First-principles data

DFT-PBEsol predicts that ThIr2Si2 (P4/nmm) (+3% biaxial strain in the (001) plane) has a lowest q = 0 optical phonon frequency ν_opt (minus sign if imaginary) of 72.12 cm-1.